transition-state theory on r2SCAN+rVV10 run on Si(001)-(2×1) with no spectator adsorbates around the reaction site, reaction SiH2Cl* → SiHCl* + H* (decomposition of an adsorbed fragment; the group's H moves to a surface Si atom that is three or more bonds from its site, and its Si atom bonds to a surface Si atom that is two bonds from its site) at the two atoms of one dimer (Si-SiH2Cl and Si-Cl), lateral cell area of 2.36 nm² (remark: this method missed its lab check on barriers; a bare dimer is flat rather than buckled in some state; a spin crossing wasn't calculated) finished: log10 of the rate constant of crossing the barrier in s⁻¹ (400 °C) = 6.6, log10 of the rate constant of crossing the barrier in s⁻¹ (600 °C) = 8.0, log10 of the rate constant of crossing the barrier in s⁻¹ (800 °C) = 8.9, log10 of the rate constant of crossing the barrier in s⁻¹ (1000 °C) = 9.6
PBEsol on r2SCAN+rVV10 geometries run on β-Ga2O3 film (C2/m phase, (001) orientation, free-standing, 6 cation layers), indexed on a 12.2 × 3.0 × 5.8 Å cell, 2×1 cell, with 2 × (O replaced by NH) on each face per 37 Å² cell (remark: not checked against measurements; sensitive to the arrangement of H) finished: magnitude of the difference between its faces' vacuum levels = 0.00 eV
r²SCAN run on V_O in a-In-Ga-Zn-O (In:Ga:Zn = 1:1:4), average of all samples (remark: a learned potential made the glass; not checked against measurements; the RPA puts such levels lower in energy) finished: transition level below conduction band (+2/0, between each charge's most stable site) = -0.34 eV
PBE0-D3(BJ) run on gaseous HfCl3(OtBu) finished: dipole moment = 3.78 D, HOMO energy = -8.90 eV, calculated HOMO-LUMO gap = 7.72 eV, zero-point energy = 339.1 kJ/mol, standard entropy at 298 K = 492 J/(mol K), harmonic wavenumber of the strongest infrared band = 1090 cm-1